Calculated properties

Task: estimate the DD-PBE0 result for the F_O defect in a-Ga-Zn-O (Ga/Zn = 5/1) (O site with O–Ga bonds of 1.82, 1.84 and 1.95 Å before defect formation, ε$_{F}$ at the CBM, μ = ½E(F$_{2}$) and ½E(O$_{2}$)) (remark: a learned potential made the glass; not checked against measurements; one site in one model; may include the glass's own relaxation; includes a lasting rearrangement of the glass).
Answer: defect formation energy, q = +1 0.25 eV

Task: estimate the ωB97X-D3(BJ) result for the gas-phase protolysis Si(NH2)3(OCH3) + NH3 → Si(NH2)4 + CH3OH.
Answer: length of the new silicon–nitrogen bond in the first reaction product 1.72 Å, Mayer bond order of the new Si-N bond in the first product 1.18, q_Si (Hirshfeld, product 1) 0.46 e, H-O bond length in the second product (bond formed by the reaction) 0.96 Å and second-product Mayer bond order for the newly created H–O bond 0.98

Q: What does ωB97M-V//ωB97X-D3(BJ) give for the oxidative addition CoH(PF$_{3}$)$_{3}$(g) + CH$_{4}$(g) → CoH$_{2}$(CH$_{3}$)(PF$_{3}$)$_{3}$(g)?
A: The Eckart tunneling correction factor for the highest transition state at 100 °C is 1.4, the Eckart tunneling correction factor for the highest transition state at 200 °C is 1.2, the Eckart tunneling correction factor for the highest transition state at 300 °C is 1.2 and the Eckart tunneling correction factor for the highest transition state at 400 °C is 1.1.

Task: estimate the r2SCAN result for decohesion between adjacent (0001) planes in ZnS (P6$_{3}$mc) (wz, cut across a 2.34 Å interplanar spacing, Zn/S terminations on opposite sides) (remark: not checked against measurements; may depend on the slab's thickness).
Answer: ideal work of separation to form two surfaces relaxed with (1×1) periodicity 3.17 J/m^2, unrelaxed work of separation (both surfaces combined) 3.29 J/m^2 and rigid W$_{sep}$ per broken bond 2.58 eV

Q: What does DD-r2SCAN give for a pair made of aluminum replacing gallium and interstitial fluorine (Al$_{Ga}$–F$_{i}$) in ZnGaInO$_{4}$ (P2/m) (no cation disorder, net spin moment per supercell 2 μB in charge state +1 and 1 μB in charge state 0) (remark: the same atoms are lower as another defect; from an extrapolated curve; such barriers missed their lab check, and real ones can be far lower)?
A: The classical e⁻ capture barrier (CCD curve crossing, q$_{initial}$ = +1) is 0.49 eV, the Marcus barrier height for electron trapping at the defect with charge +1 is 0.55 eV, the classical hole capture barrier at charge 0 from the configuration coordinate diagram is 0.01 eV and the E$_{b}$ (Marcus), hole capture, q = 0 is 0.01 eV.

Task: estimate the HSE06 result for a pair made of hafnium replacing aluminum and interstitial hydrogen (Hf$_{Al}$–H$_{i}$) in α-Al$_{2}$O$_{3}$ (R-3c) (spin-polarized, total moment 0 μB at charge state +2 and 1 μB at charge state +1, not the lowest-energy structure but a metastable one at charge state +2) (remark: one charge is never the lowest (negative U); the pair isn't bound at some charges; one vibration describes it poorly; such values missed their lab check).
Answer: Huang–Rhys factor in charge state +2, starting from the geometry of charge state +1 36, ħω_eff, charge state q = +2, along the +2/+1 configuration coordinate 131 meV, Huang–Rhys factor in charge state +1, starting from the geometry of charge state +2 36, ħω_eff, charge state q = +1, along the +2/+1 configuration coordinate 56 meV and emission bandwidth at 0 K for electron capture by a center of charge +2 0.60 eV

Q: What does harmonic transition-state theory on rev-vdW-DF2 give for the reaction Al(Me-amd)Cl* → Al(Me-amd)* + Cl* on Al-terminated Ni2Al3(10-11) (Me-amd: N,N'-dimethylacetamidinate) (remark: this method missed its lab check on barriers)?
A: The log10 of the rate constant of the forward reaction in s⁻¹ at 200 °C is 4.5, the log10 of the rate constant of the forward reaction in s⁻¹ at 300 °C is 5.9, the log10 of the rate constant of the forward reaction in s⁻¹ at 400 °C is 6.9 and the base-10 logarithm of the per-site reverse rate constant in s⁻¹ at 300 °C and unit coverages is 7.7.

Q: What does PBEsol on r2SCAN+rVV10 geometries give for perovskite-phase BaTiO$_{3}$ with Na occupying 1 of the Ba sites and Ta occupying 1 of the Ti sites in 8 formula units (one fully relaxed SQS supercell, Cm symmetry, a$_{pc}$ ≤ b$_{pc}$ ≤ c$_{pc}$) (remark: not checked against measurements)?
A: The average barium Born charge along a is 2.78 e, the bb component of the Born effective charge tensor averaged over Ba sites is 2.78 e, the ⟨Z*$_{cc}$⟩ of Ba is 2.77 e, the average sodium Born charge along a is 1.20 e, the bb component of the Born effective charge tensor averaged over Na sites is 1.20 e and the ⟨Z*$_{cc}$⟩ of Na is 1.23 e.

Q: What does DD-PBE0 on HSE06 geometries give for molybdenum replacing indium (Mo$_{In}$) in bixbyite In$_{2}$O$_{3}$ (charge +1, spin 1, on the In site with 6 O at a mean 2.19 Å, about C2 symmetry, nucleus: O with 1 Mo at 2.01 Å and 3 In at 2.24 to 2.30 Å, 2.01 Å from the atom with the most spin, mean of 2 alike)?
A: The isotropic hyperfine parameter a for ¹⁷O is 1.12 MHz, the anisotropic ¹⁷O hyperfine coupling constant b (A∥ = a + 2b) is -2.77 MHz and the net unpaired spin inside the atomic Voronoi polyhedron is 0.043 electrons.

Q: What does PBEsol on r2SCAN+rVV10 geometries give for Y on the Hf sublattice at the 180° domain boundary on (010) in polar orthorhombic Hf$_{0.5}$Zr$_{0.5}$O$_{2}$ (Pca2_1, No. 29) (tetragonal pattern retained, polar layers in registry, alternating cation planes along c, -1% biaxial strain perpendicular to the polar axis, charge state -1, defect at fractional (0, 0, 0) of the non-polar parent, 53 Å² of wall area per defect, wall motion with oxygen remaining inside its cation tetrahedron) (remark: not checked against measurements; the wall slides freely from some places; uncorrected for its images' field, which can attract the wall)?
A: The ΔE$_{barrier}$ for the DW to pass the defect, overall, easier direction is 0.336 eV and the maximum cumulative energy rise as the domain wall passes the defect, harder direction is 0.493 eV.

Task: estimate the HSE06 result for a pair made of carbon replacing nitrogen and scandium replacing aluminum (C$_{N}$–Sc$_{Al}$) in AlN (most favourable atomic arrangement for each defect charge) (remark: not checked against measurements).
Answer: lowest principal value of the force dipole tensor at defect charge q = 0 (positive when it dilates the crystal) 7.0 eV, middle principal value of the elastic dipole tensor P$_{ij}$ at q = 0 (positive = expands the crystal) 17.3 eV and P$_{1}$ in the 0 charge state (elastic dipole principal values ordered P$_{1}$ ≥ P$_{2}$ ≥ P$_{3}$, positive for dilatation of the crystal) 17.3 eV

Task: estimate the r2SCAN+rVV10//rev-vdW-DF2 result for the dissociation of adsorbed SiClI$_{3}$ into adsorbed SiI$_{3}$ and Cl on the Co/Si-terminated CoSi$_{2}$(110) surface (remark: the same calculation in rev-vdW-DF2 missed its lab check; a lower path, on which other bonds change too, may exist).
Answer: activation barrier relative to the adsorbed reactant 0.73 eV and transition-state energy relative to the gas-phase reactant -0.51 eV

Task: estimate the rev-vdW-DF2 result for the band of the antisymmetric N-H stretch of hydrogen-bonded NH2 bonded to Si (2 modes per cell) at the reacting site before the step N-H* + SiMe3(NMe2) → N-SiMe3* + HNMe2 on β-phase Si$_{3}$N$_{4}$ (10-10) surface with areal densities of 4.5 NH$_{2}$/nm² and 4.5 NH/nm² (cell area 1.3 nm²) (remark: not checked against measurements).
Answer: I$_{IR}$ per cell (E ⊥ surface) 0.1 km/mol

Q: What does binary-encounter-Bethe (BEB) theory on G0W0 levels//ωB97X-D3(BJ) give for gaseous MnO2 (name: manganese dioxide) (remark: not checked against measurements)?
A: The total electron ionization cross section at 100 eV is 6.69 Å², the total electron ionization cross section at 200 eV is 5.97 Å², the total electron ionization cross section at 500 eV is 3.90 Å² and the total electron ionization cross section at 1000 eV is 2.48 Å².

Task: estimate the HISS result for an N vacancy near the interface of Si$_{3}$N$_{4}$ on polar Al$_{0.25}$Ga$_{0.75}$N surfaces (within amorphous Si$_{3}$N$_{4}$, 5.0 Å from interface 1 (Al$_{0.25}$Ga$_{0.75}$N (0001), metal face, against Si$_{3}$N$_{4}$), 3 Si neighbours at the site) (remark: one site in one model; a metastable level in HSE06; includes a wider rearrangement of the stack; the carrier is trapped on other atoms nearby; the same calculation in HSE06 missed its lab check).
Answer: E(+2/+1) − E$_{V}$, with E$_{V}$ of Al$_{0.25}$Ga$_{0.75}$N 1.19 eV

Q: What does LAK on r2SCAN geometries give for an O atom (bonded to 1 In and 3 Zn; 3.19 Å from the defect) at an O vacancy holding two H (charge +2; as one H on metal and a hydroxyl; the missing O was bonded to 2 Ga and 1 Zn; nearest metals Ga at 1.8 Å, Ga at 1.9 Å, Zn at 2.6 Å, Zn at 3.2 Å and Ga at 3.4 Å) in amorphous In-Ga-Zn oxide (In:Ga:Zn = 1:3:6) (remark: such values missed their lab check; a learned potential made the glass)?
A: The ¹⁷O quadrupole coupling C_Q (eQV_zz/h) is -2.33 MHz.

Task: estimate the harmonic transition-state theory on optB88-vdW//rev-vdW-DF2 result for adsorbed CH$_{2}$NH → adsorbed CH$_{2}$N + adsorbed H on η2-CuAl(001) with Al/Cu termination, lattice axes labelled so that b < c < a (remark: the same calculation in rev-vdW-DF2 missed its lab check on barriers).
Answer: log10 of the rate constant of the forward reaction in s⁻¹ at 200 °C -3.1, log10 of the rate constant of the forward reaction in s⁻¹ at 300 °C 0.1, log10 of the rate constant of the forward reaction in s⁻¹ at 400 °C 2.4, base-10 logarithm of the per-site reverse rate constant in s⁻¹ at 300 °C and unit coverages 2.4 and log10 of the reactive uptake coefficient per gas-surface collision at T = 300 °C 0.0

Q: What does HSE06 give for F on O's site next to F on O's site in alpha-quartz GeO2 (P3121) (in its lowest form at each charge) (remark: the pair may not be bound; energies and stresses disagree on it; not checked against measurements)?
A: The Ω$_{rel}$ for q = +2 with E$_{F}$ at the valence-band maximum is -3.1 Å^3 and the relaxation volume of the defect with charge +2, electron chemical potential at the CBM is 14.9 Å^3.

Q: What does ωB97X-D3(BJ) give for the homogeneous gas reaction in which RhCl3 and In(CH3)3 swap ligands to yield Rh(CH3)Cl2 and In(CH3)2Cl?
A: The reacting In-C bond distance in reactant 2 is 2.15 Å, the MBO(In–C) for the reacting bond in the second reactant is 1.03 and the Hirshfeld charge of the indium atom in the second reactant is 0.60 e.

Q: What does r2SCAN+rVV10 give for a surface Hf atom (bonded to 6 O, and to F of the adsorbate; 1.1 Å below the adsorbate-free surface's top heavy atom) beside intact adsorbed SiF4 on bare monoclinic HfO2(001) (coverage 0.95 per nm²) (remark: the surface is metastable, as it has a lower form; at best metastable, as a reacted form is lower; a bond of the surface opens)?
A: The smallest bond length d(Hf–O) is 1.98 Å, the length of the longest hafnium–oxygen bond is 2.36 Å and the substrate–adsorbate bond distance d(Hf–F) is 2.34 Å.

Q: What does RPBE at r2SCAN's lattice give for B on Mg's site in MgO (Fm-3m) (charge 0, C3v symmetry, local vibrational mode: the highest of 2) (remark: its lab check passed, but had no case like this)?
A: The harmonic frequency is 720 cm⁻¹.

Task: estimate the optB86b-vdW on r2SCAN geometries result for Rh migration by the vacancy mechanism in OsAl (Pm-3m) (on Al's site, paired with a vacancy of Al) (remark: the same calculation in r2SCAN missed its lab check; a lower, disordered structure isn't counted; an upper bound).
Answer: extrinsic diffusion activation energy (fixed vacancy concentration) 3.37 eV

Task: estimate the r2SCAN result for an O atom (bonded to 2 In, 1 Ga and 1 Zn; 3.22 Å from the defect) at an O vacancy (charge +2; the missing O was bonded to 1 In, 1 Ga and 2 Zn; nearest metals Ga at 2.1 Å, Zn at 2.4 Å, In at 2.6 Å, Zn at 2.8 Å and In at 3.1 Å) in In-Ga-Zn oxide (amorphous, 2:1:2 metal atomic ratio) (remark: not checked against measurements; a learned potential made the glass; includes a lasting rearrangement of the glass; without the cell's charged background, about 0.2 eV higher per unit of positive charge; with the core hole its sign may differ).
Answer: O 1s binding energy shift in the initial-state approximation, relative to the O mean in the pristine film 0.57 eV and initial-state O 1s core-level shift (CLS) from the same atom's binding energy in the pristine structure -0.11 eV

Q: What does CCSD(T)//ωB97X-D3(BJ) give for gaseous AlCl3(PMe3) (name: trichloro(trimethylphosphine)aluminium) (remark: not checked against measurements)?
A: The vertical IE is 10.23 eV and the adiabatic ionisation energy is 9.25 eV.

Task: estimate the HSE06 on r2SCAN geometries result for interstitial F at the Al core of the 30° Shockley partial in AlP (F-43m) (Burgers vector 1/6⟨112⟩, line along ⟨110⟩, glide plane (111), core structure: glide set, with its core atoms paired along the line, one defect per 15.5 Å of line) (remark: not checked against measurements).
Answer: stable q (core site, E$_{F}$ 55% of the way from VBM to CBM) -1 e, stable q (bulk site, E$_{F}$ 55% of the way from VBM to CBM) -1 e and bulk defect level (+1/-1) above E$_{v}$ 0.67 eV

Q: What does r2SCAN ΔSCF on r2SCAN+rVV10 geometries give for a Si atom (in I2Si; bonded to 2 I, and to Ge of the surface) of reacted SiI4 (split into I2Si (on Ge) and 2 × I (on Ge)) on Ge(100)-p(2×2) (clean, buckled dimers) (at a coverage of 0.78/nm²) (remark: not checked against measurements; other products may be lower)?
A: The Si 2p3/2 core-level shift with respect to Si bound to 4 I atoms in gaseous SiI$_{4}$ is -3.53 eV, the ΔBE_initial(Si 2p3/2) vs. Si bonded to 4 I in SiI$_{4}$(g) is -1.79 eV and the final-state effect on the Si 2p3/2 core-electron binding energy shift from Si bonded to 4 I in gaseous SiI$_{4}$ is -1.74 eV.

Task: estimate the r2SCAN result for a vacant yttrium site (Va$_{Y}$) in C-type Y$_{2}$O$_{3}$ (6-fold O-coordinated Y site, mean distance 2.28 Å, total magnetic moment 0 μB for q = -1 and 1 μB for q = -2, metastable configuration for q = -2) (remark: one charge is never the lowest (negative U); from an extrapolated curve; such values missed their lab check).
Answer: relaxation energy in charge state -1, from the equilibrium geometry of charge state -2 1.00 eV and relaxation energy in charge state -2, from the equilibrium geometry of charge state -1 4.19 eV

Task: estimate the harmonic transition-state theory on RPBE//rev-vdW-DF2 result for the reaction Si$_{2}$H$_{6}$* → SiH$_{3}$SiH$_{2}$* + H* on Si-terminated MnP-type RhSi(011) (axes b < a < c) precovered with 12.6 Si per nm² (surface cell area 1.58 nm²) (remark: the search may have missed a lower arrangement of the layer; the reactant is unbound in this method, so this means little).
Answer: log10 of the rate constant of the forward reaction in s⁻¹ at 200 °C 8.1, log10 of the rate constant of the forward reaction in s⁻¹ at 300 °C 8.7 and log10 of the rate constant of the forward reaction in s⁻¹ at 400 °C 9.1

Q: What does DLPNO-CCSD(T)/CBS//B3LYP-D4 plus ωB97M-V/SMD solvation give for aqueous Si-O scission with F⁻ as the etching species (SiF$_{3}$-OSi(OH)$_{3}$ cluster for SiO$_{2}$) (1 extra explicit H2O, etchant concentration 1 mol/L, stepwise via adduct) (remark: this method missed its lab check; with so few waters the separated reactants lie too high, so the etchant seems too reactive)?
A: The relative free energy of the product complex (PC) at 25 °C, with the sum of the isolated reactants set to zero is -68.1 kJ mol⁻¹.

Task: estimate the HSE06 result for an O atom (bonded to 3 Al at 1.77 to 1.84 Å; 2.6 Å from the defect's centre; 3.8 Å into the amorphous Al2O3 from the other interface) at an O vacancy (charge +2; 5.2 Å into the amorphous Al2O3 from the interface) in a stack of amorphous ZrO2 on amorphous Al2O3 (remark: one small model of the interface; includes a wider rearrangement of the stack).
Answer: ground-state intrinsic atomic orbital (IAO) charge on the oxygen atom -0.91 e

Task: estimate the harmonic transition-state theory on RPBE//rev-vdW-DF2 result for scission of surface-bound Hf(NH$_{3}$)I$_{4}$ into surface-bound HfI$_{4}$ and NH$_{3}$ on the Hf/N termination of HfN(100) (remark: only an estimate, as no saddle converged).
Answer: log10 of the rate constant of the forward reaction in s⁻¹ at 200 °C 8.2, log10 of the rate constant of the forward reaction in s⁻¹ at 300 °C 9.3, log10 of the rate constant of the forward reaction in s⁻¹ at 400 °C 10.1 and base-10 logarithm of the per-site reverse rate constant in s⁻¹ at 300 °C and unit coverages 8.8

Q: What does ωB97M-V/SMD//B3LYP-D4 give for Ga(OH)F(H$_{2}$O)-OGa(OH)$_{2}$(H$_{2}$O) + H$_{2}$O$_{2}$ in water, first intermediate of Ga-O bond cleavage without O-O scission of H$_{2}$O$_{2}$ (cluster model of Ga$_{2}$O$_{3}$) (3 further explicit waters, etchant at 1 mol/L, a path on which the metal first binds the new group; at this point: with the bond whole and a new group other than water on the metal)?
A: The Wiberg bond index (WBI) for the Ga-O bond to the departing group is 0.43, the IAO charge on the central Ga atom is 1.32 e and the IAO-derived partial atomic charge on the O being displaced is -0.82 e.